Computed values

Formula & Symmetry & Case & Method & Volume [Å³ per atom] \\
\hline
trigonal Hf2TaSe4Te2 & P3m1 & +1% strain applied along the [1-100] axis & HSE06+D3(BJ) & 24 \\